First-principles data

In on the Al site (In_{Al}) in ordered Ga0.875Al0.125As (space group F-43m) (ordered phase of the alloy) was studied in HSE06 hybrid DFT, where its closest indium–arsenic distance, charge state 0 equals 2.57 Å and its off-center displacement of In (charge state 0) equals 0.02 Å.
the reaction Ru(dmpd)2* → Ru(dmpd)* + dmpd* on Ru(0001) precovered with 7.5 O per nm² (1.59 nm² cell, dmpd: 2,4-dimethylpentadienyl) was studied in harmonic transition-state theory on rev-vdW-DF2 (remark: this method missed its lab check on clean surfaces' barriers; the barrier may be far too high, as the path may not begin at the reactant's lowest pose; DFT didn't follow the whole path; the saddle is mainly another motion than the bond's breaking; may be too fast, as any rise to the separated fragments isn't counted), where its log10(kf/s⁻¹) at 200 °C equals 6.1, its log10(kf/s⁻¹) at 300 °C equals 7.4 and its log10(kf/s⁻¹) at 400 °C equals 8.3.
Within HSE06 hybrid DFT, O vacancy with added N near the amorphous Al2O3/amorphous InGaZnO4 interface (d_int = 0.4 Å (in a-Al2O3, from interface #2)) (remark: one site in one model; shallow levels aren't counted; includes a wider rearrangement of the stack; a more oxidized form may be more stable) is found to have a stable charge state at the VBM of amorphous InGaZnO4 of 5 e.
Rh impurity in molybdenum monocarbide (space group P-6m2) (Δμi ≤ 0 and vacancy E_f ≥ 0 as the only bounds on the rich limits, no limits from other compounds) was studied in r2SCAN meta-GGA (remark: this method missed its lab check; this route is in doubt), where its activation energy for C-vacancy-mediated diffusion at equilibrium under Mo-rich conditions, referenced to the most stable site equals 7.72 eV and its Q (V_C mechanism, equilibrium, C-rich, from the most stable site) equals 9.01 eV.
An ordered monolayer of the amine C18H39N (R-NH2 → RNH2*, R = octadecyl) on bare α-Al2O3(1-102) (4.11 molecules per nm², 1 per cell) was studied in rev-vdW-DF2 (remark: this kind of calculation missed its lab check), where its adlayer thickness from the outermost atom of the uncoated surface to that of the adsorbates, disregarding hydrogen equals 17.4 Å.
Within ωB97M-V/SMD//B3LYP-D4, Ge-H cleavage, GeH(SiH3)2-H cluster for SiGe, HF2⁻ with NH4⁺, aqueous (microsolvated by 3 additional H2O, c(preassociated etchant) = 1 mol/L, direct path without an adduct) (remark: this method missed its lab check; the change with temperature is unreliable; ωB97M-V's barriers for Ge and SiGe are far above those from measured etch rates) is found to have a Gibbs energy of activation at 80 °C taken as the largest increase from the reactants or any preceding minimum of 142.2 kJ/mol and a log10(k_Eyring/s⁻¹) per bond at 80 °C with 1 mol/L pre-associated etchant of -8.2.
The C vacancy at the Si core of the 30° Shockley partial in SiC (space group F-43m) (Burgers vector 1/6⟨112⟩, line along ⟨110⟩, glide plane (111), core structure: glide set, with its core atoms paired along the line, one defect per 12.3 Å of line) was studied in HSE06 on r2SCAN geometries (remark: the same calculation in r2SCAN missed its lab check in Si), where its defect–dislocation binding energy at EF = EV + 0.77 eV, positive for attraction equals 0.95 eV and its defect–dislocation binding energy at EF = EV + 2.23 eV, positive for attraction equals 2.32 eV.
Bi at the Σ13 (431) symmetric tilt grain boundary about [-111] in bcc Mo (Mo substitutional site, 2.9 Å off the boundary plane, 1 solute/1.01 nm²) was studied in r2SCAN meta-GGA (remark: this method missed its lab check), where its segregation energy relative to a substitutional site in bulk Mo (negative = favorable segregation) equals -0.10 eV.
Within LAK on r2SCAN geometries, an O atom (neighbours Ga at 1.83 Å (which has 4 O), In at 2.06 Å (5 O), In at 2.08 Å (6 O); 2.65 Å from the defect) at an O vacancy holding one H (charge -1; as H on metal; the missing O was bonded to 1 In, 1 Ga and 1 Zn; nearest metals Ga at 1.5 Å, Zn at 1.7 Å, In at 2.3 Å, Zn at 3.0 Å and Zn at 3.3 Å) in amorphous InGaZnO4 of low density (5.24 g/cm³) (remark: such values missed their lab check; a learned potential made the glass; it may ionize in a larger cell; metals trap two of the electrons, and in HSE06 such forms are almost never as stable as charge +1) is found to have a nuclear quadrupole coupling constant C_Q of ¹⁷O of 5.63 MHz and an EFG tensor asymmetry of 0.09.
Cd single atom on pristine GaS monolayer, free-standing was studied in rev-vdW-DF2 on r2SCAN+rVV10 geometries (remark: not checked against measurements), where its out-of-plane migration barrier through the layer from the landing site equals 3.16 eV.
Within RPBE on r2SCAN geometries, Ge on the C site (Ge_{C}) in molybdenum hemicarbide (space group Pbcn) (Δμi ≤ 0 and vacancy E_f ≥ 0 as the only bounds on the rich limits, no limits from other compounds) (remark: not checked against measurements) is found to have a solution energy of Ge under Mo-rich conditions, relative to bulk Ge of 3.74 eV and a solution energy of Ge under C-rich conditions, relative to bulk Ge of 4.28 eV.
water-induced Ti–N bond breaking at an oxidized titanium nitride surface under aqueous conditions (cluster model: Ti(OH)3-NHTi(OH)3) (model with 3 extra explicit waters, bond hydrolysis in pure water) was studied in r2SCAN-D4/SMD//B3LYP-D4 (remark: this method missed its lab check; includes the metal's uptake of water; the metal may hold too few waters; forms with a further bridge, which can be much lower, were left out), where its G_rel of the reactant complex (RC) at 25 °C, with the infinitely separated reactants set to zero equals -28.9 kJ/mol, its ΔG‡ (Ti–N cleavage, 25 °C, vs. separated reactants) equals -14.4 kJ/mol and its Gibbs free energy change from the separated reactants to the product complex at 25 °C equals -89.5 kJ/mol.